PBE run on TiB (space group Pnma), +1% biaxial strain in the (100) plane finished: maximum distance from Ti to its first-shell neighbors = 2.587 Å, relative change in the (100) interplanar spacing = -0.472 %
PBE run on CoAuIn4 (space group R-3m, no. 166), biaxial ε∥ = +1.2%, (10-10) plane finished: average DOS within approximately ±0.2 eV of the Fermi level = 0.613 states/eV per atom, elastic strain energy = 2.064 meV/atom, direction-averaged in-plane stress σip (positive for tension) = 1.242 GPa
PBEsol run on ordered Ga0.2Al0.8As (space group R3m, no. 160) finished: ΔHf = -0.41 eV atom⁻¹
PBEsol run on ordered Hf0.5Ti0.5O2 (space group Pc, no. 7), lattice fixed to that of HfZrO4 finished: me* = 1.69 m₀
r²SCAN run on WGeSi (space group Cmcm), -1% biaxial strain in the (010) plane finished: a-axis length = 4.581 Å, b-axis length = 8.020 Å, c-axis lattice parameter = 4.578 Å, crystal density = 11.24 g/cm^3, mean nearest-neighbour (NN) spacing = 2.621 Å, smallest first-neighbour distance of tungsten = 2.619 Å
LDA run on TiNiCuAl (space group P4mm, no. 99), +2.4% biaxial strain in (001), no Poisson relaxation finished: average DOS within approximately ±0.2 eV of the Fermi level = 0.926 states/eV per atom, ⟨vF⟩ = 3.230 10⁵ m/s, highest spin magnetic moment among all atomic sites = 0.000 Bohr magnetons
PBEsol run on ordered PbHf0.5Ti0.5O3 (space group P4mm, no. 99) (remark: doubtful) finished: me* = 0.47 m₀
PBE+D3(BJ) run on cubic Na3SbSe4 finished: calculated direct gap Eg,dir = 0.659 eV
PBEsol run on rhombohedral LaGaO3, biaxial ε∥ = -1.5%, (0001) plane finished: relative change in the (0001) interplanar spacing = 1.071 %
PBE run on CdHgZn2S4 (space group P3m1) finished: ΔHf = -0.58 eV atom⁻¹
r²SCAN run on K2MnCo2O4 (space group Cc, no. 9) finished: highest spin magnetic moment among all atomic sites = 4.370 Bohr magnetons
PBEsol run on Li8PbO6 (space group R-3), +0.8% uniaxial strain along [0001] finished: me* = 0.65 m₀